In4Ta4O3(CN2)F16 [P4mm, No. 99] (spin-restricted) was studied in HSE06 hybrid DFT, where its calculated Eg (direct) equals 4.13 eV and its density ρ equals 4.11 g/cm3.

Within HSE06 hybrid DFT, CaGe(BF4)Cl3 [R-3] is found to have a calculated Eg (direct) of 5.11 eV.

Mo2Se3S [P-6m2, No. 187] was studied in HSE06 hybrid DFT, where its calculated Eg (direct) equals 0.91 eV.

Within HSE06 hybrid DFT, Sn11As4 [F-43m, No. 216] is found to have a calculated Eg (direct) of 0.23 eV.